Relaxed structures from a DFT study of interstitial H near the interface of SiO2 on Si0.5Ge0.5(001) strained to Si

They can include metastable forms and reference structures, such as a clean host or a free molecule. Learned potentials proposed many of the starting structures, and made any amorphous part.

A periodic cell (Ge44H7O69Si89, net moment 1 μB), relaxed in r2SCAN:
209
Lattice="10.8886 0 0 0 10.8886 0 0.5626 0.159 30.5215" pbc="T T T"
O 8.313 2.65 0.243
Si 4.072 9.021 0.374
Si 4.405 4.106 0.63
Si 1.697 6.998 0.57
Si 1.266 1.396 0.746
Si 7.25 1.51 0.788
Si 9.367 3.775 0.845
Si 7.568 7.358 0.761
Si 9.198 9.124 0.767
H 3.322 10.073 1.2
Si 2.781 5.328 1.875
Ge 5.665 8.164 1.926
Si 8.324 5.516 2.006
Ge 0.212 8.256 1.96
Ge 5.736 2.814 2.079
Si 8.281 10.813 2.139
Ge 10.874 2.659 2.233
Si 2.573 0.366 2.322
Ge 4.182 6.749 3.292
Si 1.504 4.056 3.421
Ge 9.745 6.818 3.427
Ge 4.262 1.49 3.48
Si 7.027 4.189 3.496
Si 6.861 9.548 3.476
Si 1.457 9.597 3.498
Ge 9.571 1.255 3.623
Si 2.886 8.198 4.744
Ge 5.536 5.447 4.848
Si 8.298 8.199 4.792
Si 2.875 2.809 4.867
Si 8.297 2.783 4.898
Ge 0.174 5.413 4.869
Ge 5.547 10.896 4.901
Ge 0.1 10.811 5.001
Ge 1.567 6.845 6.227
Ge 6.968 6.835 6.23
Si 4.156 9.519 6.241
Ge 1.537 1.389 6.26
Ge 6.948 1.411 6.291
Si 4.173 4.135 6.298
Si 9.662 4.084 6.28
Si 9.563 9.488 6.322
Si 8.292 5.421 7.637
Ge 0.155 2.76 7.694
Ge 5.562 2.792 7.689
Si 2.86 5.475 7.689
Ge 5.579 8.226 7.654
Ge 11.024 8.181 7.662
Si 2.833 10.86 7.653
Si 8.267 10.885 7.691
Ge 4.168 1.368 9.044
Ge 9.631 1.365 9.095
Si 1.542 4.103 9.079
Si 6.977 4.108 9.08
Ge 4.205 6.842 9.098
Ge 9.642 6.775 9.053
Si 1.502 9.538 9.07
Si 6.933 9.563 9.089
Si 8.295 8.182 10.416
Si 2.878 2.761 10.47
Si 8.299 2.77 10.496
Ge 5.6 5.432 10.495
Ge 11.024 5.393 10.48
Si 2.849 8.232 10.484
Ge 5.537 10.905 10.481
Ge 11.022 10.856 10.501
Si 9.593 9.491 11.839
Ge 1.557 1.372 11.879
Ge 6.91 1.416 11.896
Si 4.219 4.083 11.889
Si 9.657 4.077 11.911
Ge 1.537 6.79 11.865
Ge 7.005 6.826 11.892
Si 4.16 9.589 11.893
Ge 10.955 8.124 13.229
Ge 5.583 8.256 13.221
Si 8.215 10.816 13.193
Ge 11.063 2.737 13.29
Si 2.906 5.423 13.274
Si 8.338 5.427 13.311
Ge 5.56 2.805 13.395
Si 2.858 10.905 13.352
Ge 9.6 1.253 14.525
Ge 4.269 6.856 14.642
Si 1.454 9.449 14.574
Si 1.591 4.084 14.674
Si 6.915 9.547 14.691
Ge 4.174 1.406 14.845
Si 7.021 4.154 14.765
Ge 9.644 6.785 14.783
Si 10.936 10.726 15.88
Si 8.375 2.664 15.99
Si 2.803 8.174 15.981
Ge 11.128 5.387 16.118
Ge 5.819 5.716 16.137
Si 8.274 8.247 16.097
Si 3.03 3.007 16.233
Ge 5.617 10.892 16.197
O 1.094 0.898 16.566
Si 10.086 3.603 17.273
Si 7.316 1.166 17.439
Si 4.238 4.609 17.377
Si 1.835 6.586 17.408
Si 3.979 9.603 17.375
Si 9.445 9.759 17.394
Si 0.821 1.998 17.726
O 2.31 2.657 17.725
Ge 6.955 7.184 17.782
O 3.073 5.641 17.928
O 8.414 10.932 17.937
H 3.066 10.55 18.076
H 9.666 3.983 18.633
O 6.806 2.003 18.745
O 5.015 3.974 18.66
O 1.125 7.22 18.728
O 10.001 8.964 18.722
Si 5.346 8.546 18.895
O 0.373 1.173 19.045
Si 6.326 3.401 19.403
O 7.552 4.472 19.428
O 9.612 6.404 19.462
Si 10.648 7.664 19.458
Si 8.029 6.023 19.652
O 5.953 9.833 19.741
O 4.762 7.513 20.038
Si 10.959 1.202 20.627
O 5.865 3.101 20.907
O 9.362 1.134 20.956
O 11.054 8.112 20.958
O 0.692 2.574 21.182
O 7.773 6.325 21.242
Si 5.668 10.383 21.244
O 4.682 0.767 21.316
O 0.738 10.749 21.262
O 3.28 2.937 21.541
Si 4.582 7.643 21.647
Si 4.744 2.323 21.765
O 1.616 4.939 21.91
Si 10.966 9.416 21.912
O 7.074 10.861 21.854
O 3.059 7.242 22.009
Si 8.629 0.241 22.105
Si 1.801 3.32 22.08
O 4.965 9.167 22.067
O 9.391 9.704 22.181
O 5.533 6.626 22.457
Si 7.037 6.087 22.671
Si 2.364 6.037 22.833
O 7.033 4.527 23.132
O 5.248 2.508 23.296
O 0.831 9.127 23.303
O 8.782 1.014 23.508
O 1.53 2.807 23.587
O 3.505 5.201 23.623
O 7.7 6.952 23.869
O 1.389 6.65 23.958
Si 6.252 3.488 24.112
H 1.991 3.216 24.325
Si 0.691 8.013 24.462
O 10.043 7.669 24.712
Si 8.148 1.205 24.973
O 7.256 2.557 24.969
O 5.396 4.363 25.172
Si 3.972 5.113 25.158
Si 8.603 7.181 25.188
O 7.253 10.777 25.345
O 4.11 6.589 25.79
O 1.34 8.56 25.819
O 2.813 4.215 25.862
O 9.384 1.404 25.996
O 8.714 5.779 26.007
O 8.019 8.349 26.154
O 5.505 8.845 26.235
H 2.827 10.56 26.28
Si 6.965 9.556 26.381
O 0.807 2.686 26.641
Si 4.599 7.665 26.901
Si 2.167 9.413 26.913
Si 10.204 2.22 27.117
Si 2.082 3.547 27.138
O 9.376 3.578 27.455
Si 8.979 5.153 27.477
O 3.295 8.397 27.525
O 3.153 2.582 27.871
O 5.311 4.128 27.917
O 7.083 10.229 27.858
O 5.444 6.819 28.008
O 1.651 4.733 28.136
O 1.152 9.956 28.053
O 5.422 1.407 28.227
O 10.201 5.991 28.163
O 7.624 5.319 28.34
O 10.406 1.194 28.36
Si 4.62 2.781 28.521
Si 6.039 5.426 28.593
Si 6.226 0.184 28.937
Si 0.561 5.477 29.066
Si 11.116 10.804 29.072
O 5.183 10.013 29.606
O 10.012 9.815 29.735
O 1.333 6.677 29.819
H 7.81 7.267 29.857
O 7.197 0.852 30.033
O 4.521 3.06 30.113
O 10.858 4.409 30.112
O 5.747 5.37 30.196
O 1.13 0.426 30.309
H 2.435 2.559 30.395
O 3.501 8.074 30.488

A periodic cell (Ge44H7O69Si89, net moment 1 μB), relaxed in r2SCAN:
209
Lattice="10.8886 0 0 0 10.8886 0 0.5626 0.159 30.5215" pbc="T T T"
O 2.843 8.182 0.134
O 8.359 2.691 0.254
Si 1.26 1.361 0.594
Si 4.358 4.138 0.619
Si 1.669 7.104 0.569
Si 3.913 9.349 0.609
Si 7.415 7.361 0.746
Si 9.048 9.107 0.675
Si 7.264 1.562 0.757
Si 9.414 3.82 0.843
Si 2.803 0.147 1.844
Si 2.771 5.4 1.864
Ge 0.047 8.258 1.857
Ge 5.704 2.817 2.045
Si 8.291 5.534 1.998
Ge 5.567 8.252 1.97
Si 8.256 10.825 2.097
Ge 0.075 2.666 2.173
Si 1.261 9.835 3.103
Ge 4.205 1.397 3.348
Ge 4.259 6.676 3.298
Si 1.522 4.089 3.401
Ge 9.721 6.825 3.419
Ge 9.595 1.274 3.544
Si 7.042 4.148 3.471
Si 6.874 9.555 3.485
H 2.204 8.85 3.888
Si 2.887 2.769 4.787
Si 8.304 8.193 4.794
Si 8.322 2.763 4.854
Ge 0.182 5.421 4.858
Ge 5.593 5.391 4.85
Ge 0.131 10.833 4.903
Ge 5.522 10.896 4.864
Ge 3.108 7.886 5.051
Ge 1.567 1.364 6.216
Ge 6.966 1.384 6.249
Si 4.192 4.074 6.248
Ge 6.99 6.815 6.231
Si 9.678 4.062 6.254
Si 1.528 6.71 6.317
Si 4.247 9.52 6.315
Si 9.637 9.468 6.257
Si 8.318 5.396 7.626
Ge 0.17 8.144 7.638
Si 2.849 10.844 7.647
Si 8.312 10.85 7.639
Ge 0.179 2.729 7.664
Ge 5.589 2.76 7.666
Si 2.854 5.378 7.681
Ge 5.645 8.203 7.694
Ge 4.196 1.343 9.034
Ge 9.668 6.751 9.043
Ge 9.648 1.339 9.064
Si 1.563 4.031 9.099
Si 6.994 4.085 9.064
Ge 4.212 6.795 9.063
Si 1.522 9.508 9.055
Si 7.01 9.539 9.097
Si 8.341 8.152 10.43
Si 2.905 2.709 10.484
Si 8.319 2.744 10.474
Ge 5.612 5.406 10.479
Ge 11.049 5.363 10.466
Si 2.871 8.195 10.463
Ge 11.035 10.829 10.48
Ge 5.577 10.876 10.46
Si 9.627 9.468 11.844
Ge 1.575 1.325 11.878
Ge 6.932 1.394 11.884
Si 4.239 4.057 11.883
Si 9.675 4.051 11.894
Ge 1.558 6.764 11.855
Ge 7.021 6.799 11.879
Si 4.189 9.557 11.867
Ge 10.986 8.101 13.229
Ge 5.604 8.232 13.211
Si 8.236 10.794 13.183
Ge 11.084 2.712 13.275
Si 2.927 5.4 13.267
Si 8.355 5.4 13.299
Si 2.884 10.864 13.342
Ge 5.582 2.784 13.387
Ge 9.617 1.236 14.515
Ge 4.285 6.838 14.636
Si 1.48 9.422 14.576
Si 1.607 4.064 14.664
Si 6.931 9.529 14.681
Ge 4.191 1.383 14.832
Si 7.037 4.136 14.761
Ge 9.659 6.765 14.771
Si 10.953 10.709 15.868
Si 8.392 2.647 15.982
Si 2.822 8.15 15.985
Ge 11.146 5.374 16.106
Ge 5.833 5.702 16.133
Si 8.287 8.227 16.088
Si 3.042 2.984 16.225
Ge 5.635 10.877 16.189
O 1.103 0.883 16.563
Si 10.1 3.595 17.26
Si 7.335 1.152 17.435
Si 4.251 4.588 17.368
Si 1.849 6.565 17.412
Si 3.993 9.594 17.366
Si 9.461 9.742 17.379
Si 0.827 1.988 17.717
O 2.321 2.639 17.717
Ge 6.964 7.178 17.78
O 3.085 5.615 17.927
O 8.431 10.914 17.927
H 3.076 10.545 18.056
O 5.037 3.953 18.645
H 9.678 3.982 18.618
O 6.835 1.993 18.744
O 1.135 7.193 18.735
O 10.021 8.948 18.705
Si 5.358 8.551 18.893
O 0.355 1.173 19.034
Si 6.35 3.394 19.395
O 7.572 4.47 19.423
O 9.619 6.403 19.481
Si 10.661 7.658 19.46
Si 8.034 6.023 19.656
O 5.954 9.85 19.73
O 4.778 7.525 20.044
Si 10.951 1.229 20.62
O 5.884 3.108 20.901
O 9.359 1.177 20.976
O 11.063 8.132 20.954
O 0.699 2.607 21.141
O 7.754 6.33 21.24
Si 5.657 10.415 21.224
O 4.664 0.797 21.287
O 0.727 10.777 21.259
O 3.283 2.989 21.497
Si 4.579 7.677 21.649
Si 4.734 2.352 21.741
O 7.059 10.903 21.836
O 1.605 4.98 21.881
Si 10.953 9.44 21.9
Si 1.802 3.36 22.042
O 3.05 7.285 21.998
Si 8.614 0.264 22.103
O 4.952 9.207 22.055
O 9.372 9.722 22.146
O 5.532 6.679 22.48
Si 7.029 6.116 22.679
Si 2.34 6.081 22.812
O 7.003 4.558 23.142
O 5.213 2.537 23.279
O 0.8 9.167 23.303
O 8.75 0.997 23.529
O 1.535 2.836 23.544
O 3.486 5.251 23.601
O 1.35 6.687 23.928
O 7.722 6.976 23.865
Si 6.212 3.512 24.107
H 1.981 3.25 24.29
Si 0.679 8.054 24.464
O 10.034 7.734 24.768
Si 8.1 1.22 24.983
O 7.213 2.573 24.957
Si 3.928 5.137 25.141
O 5.35 4.383 25.167
Si 8.59 7.222 25.206
O 7.201 10.806 25.39
O 2.751 4.232 25.803
O 4.046 6.597 25.811
O 1.375 8.594 25.8
O 9.332 1.443 26.004
O 8.711 5.817 26.02
O 7.968 8.375 26.167
O 5.45 8.845 26.21
Si 6.898 9.569 26.403
H 2.817 10.602 26.355
O 0.775 2.687 26.623
Si 4.557 7.674 26.91
Si 2.15 9.435 26.942
Si 10.172 2.245 27.117
Si 2.047 3.564 27.093
O 9.381 3.621 27.473
Si 8.98 5.196 27.491
O 3.271 8.414 27.564
O 3.144 2.614 27.8
O 5.308 4.15 27.92
O 6.955 10.204 27.898
O 5.426 6.835 28.002
O 1.628 4.754 28.091
O 1.097 9.952 28.062
O 10.202 6.046 28.172
O 10.365 1.205 28.348
O 5.385 1.449 28.256
O 7.619 5.351 28.346
Si 4.576 2.823 28.514
Si 6.03 5.449 28.592
Si 6.186 0.236 28.983
Si 0.591 5.54 29.043
Si 11.009 10.778 29.055
O 9.867 9.775 29.634
O 1.435 6.727 29.748
H 7.657 7.254 29.849
O 5.152 10.173 29.793
O 7.257 0.936 29.964
H 2.205 2.45 30.049
O 4.395 3.125 30.101
O 10.895 4.508 30.127
O 5.733 5.381 30.193
O 0.925 0.356 30.375

A periodic cell (Ge44H7O69Si89, charge -1), relaxed in r2SCAN:
209
Lattice="10.8886 0 0 0 10.8886 0 0.5626 0.159 30.5215" pbc="T T T"
O 2.864 8.166 0.147
O 8.38 2.672 0.264
Si 4.383 4.125 0.631
Si 1.692 7.09 0.618
Si 3.94 9.326 0.634
Si 1.32 1.287 0.687
Si 7.508 7.358 0.729
Si 9.13 9.112 0.722
Si 7.279 1.55 0.781
Si 9.445 3.791 0.858
Si 2.815 5.387 1.878
Ge 5.648 8.23 1.926
Ge 0.117 8.272 1.948
Si 2.824 0.042 1.97
Si 8.315 5.515 1.998
Ge 5.722 2.804 2.065
Si 8.272 10.816 2.118
Ge 0.106 2.64 2.193
Ge 4.301 6.721 3.264
Ge 4.23 1.386 3.378
Si 1.534 4.095 3.413
Ge 9.719 6.812 3.432
Si 1.47 9.627 3.373
Si 7.041 4.155 3.479
Si 6.87 9.556 3.493
Ge 9.616 1.26 3.564
H 1.713 6.995 3.572
Si 2.632 7.923 4.474
Si 2.887 2.766 4.795
Ge 5.599 5.431 4.845
Si 8.301 8.194 4.799
Si 8.303 2.738 4.861
Ge 0.144 5.384 4.875
Ge 0.158 10.825 4.931
Ge 5.47 10.834 4.899
Si 4.023 9.373 6.123
Ge 1.564 1.379 6.244
Ge 6.928 1.357 6.232
Si 4.199 4.092 6.237
Ge 6.98 6.837 6.249
Si 9.641 4.046 6.263
Ge 1.54 6.785 6.269
Si 9.622 9.484 6.269
Si 8.297 5.403 7.631
Ge 5.537 8.238 7.604
Si 2.867 10.809 7.596
Si 8.281 10.856 7.638
Ge 0.158 2.737 7.67
Ge 5.579 2.761 7.653
Si 2.87 5.412 7.668
Ge 0.142 8.169 7.666
Ge 4.165 1.342 9.003
Ge 9.641 6.762 9.046
Si 1.516 9.536 9.046
Si 6.936 9.531 9.042
Ge 9.629 1.339 9.063
Si 1.547 4.067 9.067
Si 6.976 4.087 9.061
Ge 4.215 6.811 9.06
Si 2.854 8.206 10.449
Si 8.286 8.164 10.399
Ge 5.549 10.887 10.437
Si 2.885 2.727 10.452
Si 8.304 2.75 10.471
Ge 5.599 5.413 10.476
Ge 11.035 5.379 10.459
Ge 11.021 10.838 10.478
Ge 1.542 6.779 11.847
Si 9.59 9.475 11.816
Ge 1.556 1.349 11.863
Ge 6.91 1.396 11.87
Si 4.216 4.065 11.869
Si 9.662 4.063 11.885
Ge 7.002 6.808 11.876
Si 4.169 9.57 11.854
Ge 10.957 8.113 13.21
Ge 5.581 8.243 13.203
Si 8.216 10.801 13.174
Ge 11.067 2.725 13.269
Si 2.908 5.409 13.257
Si 8.34 5.41 13.291
Si 2.863 10.88 13.326
Ge 5.56 2.789 13.373
Ge 9.601 1.243 14.505
Ge 4.265 6.849 14.628
Si 1.456 9.436 14.559
Si 1.59 4.074 14.658
Si 7.018 4.141 14.745
Si 6.911 9.536 14.675
Ge 4.171 1.391 14.825
Ge 9.643 6.775 14.762
Si 10.933 10.716 15.862
Si 8.371 2.653 15.971
Si 2.8 8.163 15.975
Ge 11.129 5.383 16.099
Ge 5.815 5.706 16.122
Si 8.267 8.233 16.082
Si 3.024 2.992 16.219
Ge 5.616 10.884 16.185
O 1.083 0.878 16.576
Si 10.079 3.602 17.249
Si 7.318 1.159 17.428
Si 4.235 4.596 17.36
Si 1.834 6.573 17.4
Si 3.976 9.596 17.367
Si 9.44 9.748 17.371
Si 0.807 1.998 17.714
O 2.301 2.648 17.714
Ge 6.948 7.179 17.775
O 3.071 5.627 17.922
O 8.415 10.922 17.927
H 3.065 10.544 18.07
O 5.019 3.964 18.644
H 9.658 3.984 18.609
O 6.819 2.001 18.74
O 1.123 7.201 18.728
O 10.004 8.957 18.702
Si 5.346 8.549 18.891
O 11.23 1.199 19.046
Si 6.332 3.401 19.39
O 7.555 4.476 19.429
Si 10.647 7.664 19.449
O 9.607 6.408 19.476
Si 8.021 6.03 19.653
O 5.946 9.845 19.736
O 4.775 7.523 20.052
Si 10.943 1.233 20.629
O 5.868 3.111 20.897
O 11.056 8.133 20.945
O 9.353 1.177 20.995
O 0.69 2.603 21.173
O 7.757 6.334 21.245
Si 5.657 10.407 21.231
O 4.667 0.791 21.298
O 0.722 10.775 21.253
O 3.277 2.972 21.523
Si 4.736 2.346 21.75
Si 4.582 7.67 21.657
O 7.059 10.892 21.846
O 1.608 4.972 21.9
Si 10.953 9.437 21.895
O 3.055 7.275 22.01
Si 8.613 0.257 22.119
Si 1.799 3.353 22.069
O 4.952 9.2 22.064
O 9.374 9.716 22.153
O 5.538 6.674 22.488
Si 7.038 6.113 22.686
Si 2.345 6.074 22.828
O 7.016 4.551 23.14
O 5.23 2.53 23.284
O 0.813 9.162 23.291
O 8.752 0.979 23.549
O 1.533 2.836 23.574
O 3.489 5.244 23.616
O 1.351 6.686 23.938
O 7.731 6.966 23.877
Si 6.229 3.507 24.111
H 1.979 3.249 24.321
Si 0.687 8.061 24.465
O 10.038 7.755 24.761
Si 8.117 1.215 25.009
O 7.23 2.57 24.962
O 5.366 4.381 25.164
Si 3.942 5.131 25.156
Si 8.604 7.221 25.217
O 7.218 10.807 25.428
O 2.772 4.223 25.821
O 4.064 6.595 25.814
O 1.389 8.606 25.793
O 9.357 1.446 26.016
O 8.752 5.819 26.025
O 7.977 8.369 26.179
O 5.461 8.842 26.218
Si 6.908 9.563 26.434
H 2.847 10.595 26.353
O 0.796 2.695 26.648
Si 4.57 7.67 26.921
Si 2.167 9.437 26.944
Si 10.194 2.245 27.141
Si 2.07 3.569 27.125
O 9.394 3.619 27.48
Si 9.005 5.197 27.504
O 3.277 8.405 27.563
O 3.163 2.614 27.826
O 5.324 4.152 27.908
O 6.958 10.178 27.934
O 5.44 6.832 28.007
O 1.11 9.962 28.05
O 1.657 4.772 28.106
O 5.42 1.443 28.22
O 10.226 6.039 28.188
O 7.633 5.356 28.334
O 10.389 1.205 28.366
Si 4.615 2.814 28.513
Si 6.047 5.445 28.6
Si 6.186 0.236 29.004
Si 0.612 5.538 29.076
Si 11.044 10.78 29.076
O 9.914 9.779 29.665
O 1.433 6.728 29.791
H 7.761 7.273 29.823
O 5.117 10.21 29.807
O 7.255 0.941 29.979
O 4.477 3.094 30.098
O 10.914 4.472 30.123
H 2.381 2.379 30.195
O 5.76 5.371 30.194
O 0.99 0.347 30.373

A periodic cell (Ge44H7O69Si89, charge -1), relaxed in r2SCAN:
209
Lattice="10.8886 0 0 0 10.8886 0 0.5626 0.159 30.5215" pbc="T T T"
O 2.835 8.187 0.122
O 8.357 2.688 0.254
Si 1.254 1.347 0.608
Si 4.352 4.152 0.634
Si 1.665 7.11 0.576
Si 3.905 9.348 0.62
Si 9.04 9.103 0.676
Si 7.261 1.563 0.77
Si 9.405 3.822 0.85
Si 7.396 7.365 0.751
Si 2.791 0.139 1.855
Si 2.775 5.419 1.881
Ge 0.043 8.264 1.858
Ge 5.694 2.818 2.047
Si 8.273 5.535 1.996
Ge 5.552 8.255 1.983
Si 8.257 10.821 2.103
Ge 0.072 2.666 2.172
Si 1.259 9.821 3.103
Ge 4.2 1.392 3.349
Ge 4.228 6.715 3.341
Si 1.523 4.087 3.394
Ge 9.707 6.823 3.413
Ge 9.594 1.276 3.545
Si 7.029 4.154 3.478
Si 6.869 9.559 3.494
H 2.211 8.85 4.003
Si 2.888 2.767 4.787
Ge 0.166 5.407 4.838
Si 8.301 8.193 4.798
Si 8.316 2.765 4.856
Ge 5.575 5.402 4.857
Ge 0.132 10.826 4.896
Ge 5.516 10.892 4.881
Si 3.123 7.925 5.054
Ge 1.574 1.353 6.215
Ge 6.995 6.807 6.236
Ge 6.969 1.378 6.255
Si 4.192 4.069 6.254
Si 9.68 4.056 6.256
Ge 1.554 6.734 6.302
Si 4.243 9.483 6.312
Si 9.629 9.475 6.257
Si 8.323 5.391 7.629
Si 2.853 10.828 7.639
Si 8.308 10.851 7.641
Ge 0.184 2.721 7.664
Ge 5.59 2.755 7.668
Si 2.869 5.366 7.697
Ge 0.15 8.165 7.654
Ge 5.658 8.204 7.691
Ge 4.196 1.33 9.032
Ge 9.649 1.332 9.068
Si 1.569 4.025 9.104
Si 7 4.08 9.067
Ge 9.664 6.75 9.051
Ge 4.223 6.794 9.065
Si 1.528 9.508 9.06
Si 7.021 9.534 9.108
Si 8.346 8.15 10.444
Si 2.908 2.699 10.484
Si 8.325 2.739 10.475
Ge 5.619 5.401 10.483
Ge 11.056 5.36 10.467
Si 2.877 8.191 10.465
Ge 11.044 10.828 10.486
Ge 5.584 10.867 10.462
Si 9.639 9.461 11.849
Ge 1.589 1.316 11.886
Ge 6.941 1.386 11.884
Si 4.245 4.047 11.883
Si 9.68 4.049 11.892
Ge 1.571 6.755 11.858
Ge 7.028 6.79 11.886
Si 4.19 9.553 11.868
Ge 11.001 8.094 13.232
Ge 5.609 8.23 13.212
Si 8.246 10.788 13.182
Ge 11.093 2.71 13.272
Si 2.935 5.389 13.267
Si 8.363 5.393 13.304
Ge 5.589 2.779 13.39
Si 2.891 10.857 13.352
Ge 9.628 1.231 14.515
Ge 4.29 6.832 14.636
Si 1.491 9.414 14.586
Si 1.616 4.057 14.666
Si 6.941 9.525 14.683
Ge 4.198 1.379 14.839
Si 7.045 4.129 14.765
Ge 9.667 6.758 14.775
Si 10.961 10.702 15.87
Si 8.402 2.64 15.984
Si 2.83 8.142 15.991
Ge 11.156 5.371 16.108
Ge 5.841 5.696 16.133
Si 8.295 8.223 16.089
Si 3.051 2.979 16.227
Ge 5.65 10.875 16.191
O 1.109 0.87 16.577
Si 10.109 3.591 17.26
Si 7.349 1.145 17.438
Si 4.258 4.585 17.367
Si 1.86 6.556 17.418
Si 4.005 9.589 17.364
Si 9.467 9.737 17.379
Si 0.836 1.985 17.718
O 2.331 2.631 17.724
Ge 6.97 7.172 17.779
O 3.095 5.609 17.944
O 8.444 10.909 17.943
H 3.093 10.534 18.069
O 5.045 3.946 18.647
H 9.689 3.973 18.621
O 1.144 7.182 18.746
O 10.03 8.944 18.709
O 6.847 1.985 18.752
Si 5.366 8.545 18.889
O 0.369 1.175 19.045
Si 6.358 3.387 19.394
O 7.579 4.464 19.434
O 9.623 6.398 19.492
Si 10.667 7.652 19.46
Si 8.036 6.021 19.655
O 5.963 9.84 19.737
O 4.778 7.524 20.046
Si 10.951 1.226 20.623
O 5.887 3.103 20.901
O 9.357 1.17 20.975
O 11.065 8.128 20.958
O 0.69 2.602 21.162
O 7.754 6.328 21.244
Si 5.657 10.409 21.225
O 4.665 0.792 21.287
O 0.725 10.774 21.268
O 3.281 2.98 21.492
Si 4.577 7.675 21.648
Si 4.735 2.348 21.736
O 7.056 10.898 21.845
O 1.607 4.973 21.882
Si 10.951 9.435 21.901
Si 1.804 3.354 22.047
O 3.048 7.283 22
Si 8.613 0.26 22.103
O 4.947 9.205 22.059
O 9.37 9.718 22.149
O 5.528 6.677 22.482
Si 7.026 6.116 22.68
Si 2.339 6.078 22.811
O 6.997 4.558 23.145
O 5.206 2.536 23.277
O 0.796 9.164 23.307
O 8.749 0.998 23.527
O 1.551 2.835 23.553
O 3.483 5.251 23.603
O 1.341 6.681 23.923
O 7.715 6.976 23.868
Si 6.205 3.51 24.106
H 1.987 3.263 24.298
Si 0.674 8.048 24.465
O 10.028 7.733 24.767
Si 8.1 1.22 24.982
O 7.207 2.57 24.953
Si 3.923 5.139 25.145
O 5.341 4.377 25.168
Si 8.584 7.222 25.21
O 7.203 10.805 25.388
O 2.739 4.242 25.803
O 4.05 6.601 25.807
O 1.375 8.58 25.8
O 9.334 1.449 25.995
O 8.705 5.817 26.02
O 7.965 8.378 26.169
O 5.448 8.848 26.21
H 2.807 10.593 26.35
Si 6.895 9.573 26.41
O 0.774 2.689 26.626
Si 4.558 7.675 26.913
Si 2.143 9.428 26.944
Si 10.17 2.245 27.119
Si 2.046 3.566 27.1
O 9.376 3.621 27.468
Si 8.981 5.197 27.494
O 3.268 8.412 27.561
O 3.152 2.618 27.788
O 5.315 4.152 27.918
O 6.948 10.214 27.899
O 5.43 6.835 27.997
O 1.628 4.751 28.099
O 1.08 9.944 28.05
O 10.21 6.047 28.159
O 10.356 1.197 28.339
O 5.381 1.455 28.271
O 7.622 5.356 28.348
Si 4.575 2.832 28.524
Si 6.033 5.451 28.601
Si 6.182 0.239 28.999
Si 0.59 5.541 29.051
Si 10.999 10.772 29.055
O 9.855 9.772 29.628
O 1.435 6.728 29.748
O 5.149 10.17 29.797
H 7.634 7.272 29.851
O 7.259 0.937 29.968
H 2.201 2.427 30.052
O 4.377 3.154 30.099
O 10.876 4.51 30.121
O 5.732 5.387 30.195
O 0.926 0.352 30.359
